Calculated properties

Within HSE06, a vacancy of O in bixbyite In2O3 (space group Ia-3) (charge +1, spin 1/2, about C1 symmetry, nucleus: In with 5 O at 2.10 to 2.18 Å, 4.12 Å from the atom with the most spin) (remark: probably depends on the cell's size; the isotropic part lacks core polarization) is found to have a smallest-magnitude principal component of the indium-115 hyperfine interaction of 419 MHz, an intermediate-magnitude principal value of the ¹¹⁵In hyperfine tensor of 420 MHz and a ¹¹⁵In hyperfine A-tensor eigenvalue with the largest absolute value of 447 MHz.